Computed values

compound & symmetry & case & functional & remark & result \\
\hline
amorphous In-Ga-Zn oxide (In:Ga:Zn = 10:1:1) & - & O atom (bonded to 3 In at 2.07 to 2.18 Å), defect-free, quenched sample 1 & LAK on r2SCAN geometries & such values missed their lab check; a learned potential made the glass & ¹⁷O QCC (C_Q) 5.13 MHz \\
rutile germanium dioxide & P4₂/mnm, #136 & Na interstitial (Naᵢ) & r2SCAN with HSE06 band edges + a hydrogenic model with r2SCAN's band mass & a lower state may be missing; the host's gap may be too narrow & (+/0) thermodynamic transition level above the valence band edge 3.73 eV; donor ionization energy (+/0) 0.02 eV \\
Hf₂Si₂O₅N₂ (amorphous) & - & reaction Si-N + H2O → Si-OH + H-N of one molecule with one Si-N bond, at one 1.69 Å bond picked as typical, with the attacked Si bonded to 2 O and 2 N, and the leaving N to 3 Si at angles of 120° and 151° to the bond & transition-state theory on r2SCAN+rVV10 & not checked against measurements; a learned potential made the glass; other bonds change too; may be several orders of magnitude too high; the search is unsure in glasses with a metal; the attacked bond doesn't fully break; no tunnelling or back reaction & lg r at 25 °C (reaction frequency r per bond in s⁻¹, gas uptake equilibrated at 1 bar) -37.5 \\
wz-Ga₀.₇₅Sc₀.₂₅N with a cation-site Gd concentration of 4.17% & - & stress-free, one quasi-random Ga34Sc12Gd2N48 cell & HSE & not checked against measurements & clamped static relative permittivity perpendicular to the c axis 10.35; clamped static relative permittivity along the c axis 12.70 \\
a-InGaZnO₄ (cooling rate 3 K/ps) & - & O atom (neighbours Ga at 1.95 Å (which has 5 O), Zn at 2.00 Å (5 O), In at 2.15 Å (5 O), In at 2.37 Å (6 O)), defect-free, quenched sample 1, 1 eV broadening, energy scale calibrated to ZnO's measured peak & LAK with a full core hole on r2SCAN geometries & such values missed their lab check; a learned potential made the glass & O K-edge XANES onset energy at σ = 0.25 Mb 531.85 eV; absorption-weighted mean photon energy ⟨E⟩ at the O K edge from 528 to 548 eV 538.56 eV; E_peak (O K-edge XAS, peak 1 of 2) 534.4 eV; energy of the 2nd of 2 maxima in the oxygen K-edge X-ray absorption spectrum 539.2 eV \\
gas-phase reaction Ru(acac)2 → Ru(acac) + acac & - & acac: acetylacetonato & ωB97M-V//PBE0-D3(BJ) & not checked against measurements; a ground state's spin is unsure & bond dissociation enthalpy at 298 K 429.6 kJ/mol; reaction Gibbs energy, ΔrG, at T = 298 K and p = 1 bar 366 kJ/mol; reaction Gibbs energy, ΔrG, at T = 500 K and p = 1 bar 321 kJ/mol; reaction Gibbs energy, ΔrG, at T = 700 K and p = 1 bar 276 kJ/mol \\
Si (silicon) & - & complex formed by the H interstitial and the O interstitial (Hᵢ–Oᵢ), charge -1, Cs symmetry, local vibrational mode: the highest of 5, mainly a stretch of Si-H & r²SCAN & - & harmonic vibrational wavenumber 1379 1/cm; harmonic mode frequency ω (64-site supercell, Brillouin zone sampled at one point) 1395 1/cm; harmonic frequency with the defect's H replaced by D 988 1/cm; harmonic frequency with one ²⁸Si atom 1.63 Å from the defect's H replaced by ³⁰Si 1378 1/cm \\
amorphous Ga2O3 & - & Ga atom (neighbours O at 1.85, 1.87, 1.95 and 1.96 Å; H at 2.00 Å; nearest metal Ga at 3.12 Å; 1.83 Å from the defect) at an O vacancy holding one H (charge 0; as H on metal; the missing O was bonded to 3 Ga; nearest metals Ga at 1.8 Å, Ga at 2.0 Å, Ga at 2.6 Å, Ga at 2.7 Å and Ga at 3.0 Å) & HSE06 on r2SCAN geometries & not checked against measurements; a learned potential made the glass; it may ionize in a larger cell; this method's Ga and In couplings were 30 to 70% too small in two measured radicals; the isotropic part lacks core polarization; this form is never the stable one in HSE06 & ⁶⁹Ga isotropic hyperfine coupling constant 285 MHz; ⁶⁹Ga principal HFCC (smallest in magnitude) 279 MHz; ⁶⁹Ga HFC tensor principal value of intermediate magnitude 279 MHz; largest-magnitude ⁶⁹Ga A-tensor principal component 297 MHz \\
gas-phase dissociative ionization e⁻ + ZnH(NHtBu) → Zn(NHtBu)⁺ + H + 2 e⁻ & - & - & B2GP-PLYP-D3(BJ)//ωB97X-D3(BJ) & not checked against measurements & minimum energy thermochemically required for the reaction at 0 K 10.71 eV \\
NH₃ on OH-terminated 4H-SiC(0001), all top-layer Si dangling bonds capped by OH & - & coverage 1.02 per nm², intact & RPA@PBEsol//r2SCAN+rVV10 & not checked against measurements; an idealized termination & Ead (negative values indicate attraction to the surface) -0.32 eV \\
clean RuAl(110) slab & - & N atom (bonded to 2 C and Si, and to Ru of the surface) of intact adsorbed SiMe3(NMe2), coverage 1.00 per nm² & r2SCAN on r2SCAN+rVV10 geometries & - & ground-state Bader charge of N -1.42 e; Bader charge of N with the core hole (hole charge included) -1.29 e; adsorbate Bader electron gain in the core-hole state (overstates charge transfer) 0.39 \\
initially bare rutile TiO2(110), after replacing 1.7 O per nm² by 2 Br each & - & reaction O(surface) + 2 HBr(g) → 2 Br(surface) + H2O(g), 1.15 nm² cell & (RPA+rSE)@PBEsol//r2SCAN+rVV10 & not checked against measurements; a rebuilt layer, which a real surface needn't reach; rSE may overbind here; sensitive to the slab's thickness & mean energy of reaction for building up this coverage from zero -1.46 eV \\
gas-phase dissociative ionization e⁻ + TaMeCl3 → TaMeCl2⁺ + Cl + 2 e⁻ & - & - & ωB97M-V//ωB97X-D3(BJ) & not checked against measurements & minimum energy thermochemically required for the reaction at 0 K 11.79 eV \\
CH₃C(a) → CH₃(a) + C(a) on the Si-terminated (111) face of the C54 polymorph of TiSi₂ & - & - & harmonic transition-state theory on optB88-vdW//rev-vdW-DF2 & the same calculation in rev-vdW-DF2 missed its lab check on barriers; the surface itself rearranges & log10(k_rev/s⁻¹) at 300 °C, per site at unit coverages 1.5 \\
a 2-atom Pd cluster on Cu(100) & - & lowest flat-lying form & r2SCAN+rVV10 & - & shortest Pd-Pd internuclear distance in the cluster 2.68 angstrom; shortest adsorbate–Cu(surface) distance 2.46 angstrom; cluster charge by Bader (QTAIM) partitioning -0.51 e; cluster net spin magnetic moment from Hirshfeld analysis 0.0 μB; E_adh, frozen free-cluster reference (positive = bound) 6.83 eV \\
monoclinic (P21/c) Hf0.5Zr0.5O2 with Ca on 3.12% of the cation sites and compensating vacancies on 1.56% of the O sites & - & clamped to the polar phase's (001) plane at +2% biaxial strain, in its own lowest orientation, one quasi-random Zr16Hf15CaO63 cell & GGA-PBEsol & not checked against measurements & shortest lattice parameter of the pseudocubic cell 5.140 angstrom; median of the three pseudocubic lattice parameters 5.142 angstrom; length of the longest pseudocubic cell edge 5.350 angstrom \\
aqueous-phase complexation reaction Zr(OH)₄(H₂O)₂ + HCO₃⁻ + H⁺ ⇌ Zr(CO₃)(OH)₂(H₂O)₃ + H₂O & - & ligand, in any protonation state: carbonate & ωB97M-V/C-PCM//B3LYP-D4 with no outer waters and a literature proton hydration energy & not checked against measurements, and ωB97M-V/SMD's mean absolute error on binding constants is 8.1 log units & log K at 25 °C 10.1 \\
gas-phase dissociative ionization e⁻ + TaF4(OtBu) → TaF4 + OtBu⁺ (rearranged) + 2 e⁻ & - & - & B2GP-PLYP-D3(BJ)//ωB97X-D3(BJ) & not checked against measurements & minimum energy thermochemically required for the reaction at 0 K 10.82 eV \\
reaction cymene* → cyclo[C(CH(CH2)(CH3))CHCHC(CH3)CHCH]* + H* on Ru(10-15) & - & cymene: p-cymene & rev-vdW-DF2 & this method missed its lab check & energy barrier for the surface reaction from the adsorbed initial state 0.42 eV; transition-state energy referenced to the vapor-phase reactant -2.48 eV \\
N vacancy in a stack of amorphous HfO₂ sandwiched between TiN(001) electrodes & - & in the electrode's outer plane at interface 1, at a site bonded to 5 Ti, 8.6×10¹³ per cm² & r²SCAN & one site in one model & shortest Ti···Ti distance across the vacancy site 3.07 angstrom \\
SiCl₃N(C(CH₃)(NCH₃))(CH₃)* → SiCl₂N(C(CH₃)(NCH₃))(CH₃)* + Cl* on the Ni/Si-terminated NiSi(111) surface & - & - & harmonic transition-state theory on optB88-vdW//rev-vdW-DF2 & the same calculation in rev-vdW-DF2 missed its lab check on barriers & log10(k_rev/s⁻¹) at 300 °C, per site at unit coverages -8.7; log10 of the reactive uptake coefficient per gas-surface collision at T = 300 °C -2.6 \\
amorphous In-Ga-Zn oxide (In:Ga:Zn = 1:3:2) & - & O atom (bonded to 2 Ga and 1 Zn; 2.72 Å from the defect) at interstitial H (charge +1; as a hydroxyl; nearest metals Ga at 2.3 Å, Zn at 2.4 Å, Zn at 2.7 Å, Zn at 2.7 Å and Ga at 3.2 Å) & r²SCAN & not checked against measurements; a learned potential made the glass; without the cell's charged background, about 0.2 eV higher per unit of positive charge; with the core hole its sign may differ & O 1s binding energy shift in the initial-state approximation, relative to the O mean in the pristine film 0.28 eV; initial-state O 1s core-level binding energy shift relative to the same atom in the defect-free structure 0.22 eV \\
a-Al₂O₃ with a surface OH coverage of 7.2 per nm² & - & reaction [C5H7O2]* + Mo(MeCp)(CO)2(NO) → [C5H7O2]Mo(MeCp)(CO)(NO)* + CO (Mo(MeCp)(CO)2(NO) = dicarbonyl(methylcyclopentadienyl)(nitrosyl)molybdenum) at a full inhibitor layer of acetylacetone (enol) (bound by Hacac + OH* → C5H7O2* + H2O; 3.6 per nm²), 1.11 nm² cell & r2SCAN+rVV10 & an unconfirmed saddle; one patch of a glass that a learned potential made; the slab has a lower form & dTS(Mo–O), reacting atoms 2.40 angstrom; dTS(Mo–C), reacting atoms 2.45 angstrom \\
wz-AlN with a cation-site Sb concentration of 16.7% & - & stress-free, one quasi-random Al40Sb8N48 cell, single domain & HSE & not checked against measurements & stiffness coefficient C11 315 GPa; stiffness coefficient C12 111 GPa; stiffness coefficient C13 97 GPa; stiffness coefficient C33 332 GPa; stiffness coefficient C44 93 GPa \\
reaction AlI* → Al* + I* on Al-terminated γ-TiAl(110) & - & - & harmonic transition-state theory on optB88-vdW//rev-vdW-DF2 & the same calculation in rev-vdW-DF2 missed its lab check on barriers & decadic logarithm of the forward rate coefficient in s⁻¹ at 200 °C 4.4; decadic logarithm of the forward rate coefficient in s⁻¹ at 300 °C 5.9; decadic logarithm of the forward rate coefficient in s⁻¹ at 400 °C 6.9; log10(k_rev/s⁻¹) at 300 °C, per site at unit coverages 12.0; log10 of the reactive uptake coefficient per gas-surface collision at T = 300 °C 0.0 \\
cleavage of the Zn–O bond of the Zn(OH)(H₂O)₂–OZn(OH)(H₂O)₂ cluster by H₃PO₄ in aqueous solution (model of In, Ga, Zn or Sn oxide, e.g. IGZO or ITO) & - & 3 further explicit waters, etchant at 1 mol/L, a path on which the metal first binds the new group & ωB97M-V/SMD//B3LYP-D4 & this method missed its lab check; includes the metal's uptake of water; the metal may hold too few waters; forms with a further bridge, which can be much lower, were left out & ΔG(separated reactants → reactant complex) at 25 °C -51.9 kJ/mol; intermediate free energy referenced to the free reactants (bond not yet broken, entering group other than water bonded to the metal, 25 °C) -81.8 kJ/mol; free energy of the second transition state (Zn–O bond breaking) relative to the isolated reactants at 25 °C -50.3 kJ/mol; relative Gibbs energy of the post-reaction complex (25 °C, separated reactants as zero) -66.4 kJ/mol \\
bare Pt(111) & - & one impact of a neutral 6.8 eV Xe atom, incident at 45° from the normal, on a line that passes 1.63 Å from Pt at the top and 1.95 Å from Pt at the top, slab at 0 K, depths below the host's highest atom, negative above it & r2SCAN molecular dynamics & one trajectory, not a mean & distance from the projectile to the nearest atom at 132.3 fs 2.30 angstrom; distance from the projectile to the nearest atom at 189.7 fs 2.52 angstrom; distance from the projectile to the nearest atom at 244.4 fs 3.12 angstrom; distance from the projectile to the nearest atom at 298.7 fs 3.98 angstrom; distance from the projectile to the nearest atom at 353.4 fs 4.63 angstrom \\
cleavage of the Ge-H bond in GeH(GeH₃)(OH)-H (Ge cluster model) by aqueous OH⁻ & - & 3 further explicit waters, etchant at 1 mol/L, an alternative to the lowest path found, associative path & LC-ωPBE-D3(BJ)/SMD//B3LYP-D4 & this method missed its lab check; ωB97M-V's barriers for Ge and SiGe are far above those from measured etch rates & effective activation Gibbs energy at 25 °C (maximum rise above the lowest preceding minimum, reactants included) 120.1 kJ/mol \\
gaseous La(SiH3)Cl2 & - & name: dichloro(silyl)lanthanum & ωB97X-D3(BJ) & - & distance between the lanthanum and silicon atoms 2.995 angstrom; La(center)–Cl(ligand) distance 2.580 angstrom; Cl-La-Cl bond angle 118 deg; θ_Cl-La-Si 111 deg \\
Sc-substituted m-phase Hf₀.₅Zr₀.₅O₂ (P21/c) with a Sc cation fraction of 6.25% and a compensating O-vacancy fraction of 1.56% & - & clamped to the polar phase's (111) plane at +1% biaxial strain, in its own lowest orientation, one quasi-random Hf15Zr15Sc2O63 cell & r2SCAN+rVV10 & - & mean Born effective charge on Sc atoms 3.90 e; mean Born effective charge on Hf atoms 5.17 e; mean Born effective charge on Zr atoms 5.26 e; mean Born effective charge on O atoms -2.61 e \\
interstitial N at the metastable form of the coincidence interface of Al-terminated θ-CuAl2(001) with Ta-terminated WC-type TaN(0001) & - & one solute atom per 1.08 nm², matched at 3:15 surface cells, rotated by 15°, TaN strained by 0.1% and -3.7% & RPBE & the same calculation in r2SCAN missed its lab check; an idealized interface, with no sites tried inside the TaN; the clean interface may be only metastable; the conductor would break within itself first; the fracture surfaces are metastable & Rice-Wang strengthening energy per solute atom (positive = strengthening, negative = embrittling), solute remaining on the TaN surface -1.00 eV \\
In (indium) & I4/mmm, #139 & cleavage along the (110) plane, body-centred tetragonal structure, cut between atomic planes 2.28 Å apart & r²SCAN & in r2SCAN the structure is unstable, or nearly so, even before it's strained & cohesive stress at a rigid separation of 1.4 Å 3.26 GPa; cohesive stress at a rigid separation of 1.9 Å 2.17 GPa; cohesive stress at a rigid separation of 2.6 Å 1.08 GPa; cohesive stress at a rigid separation of 3.6 Å 0.35 GPa \\